Simulation summary

As measured, InGaP2 (phase not stated) has a band gap of 1.86 eV (lattice-matched to GaAs; varies with ordering).
Task: estimate the GW (G0W0 from PBE) result for InGaP2 (P3m1).
Answer: calculated VBM–CBM gap 1.27 eV

Q: What does revPBE0 give for In3AlAs4 (Pm)?
A: The calculated VBM–CBM gap is 1.51 eV.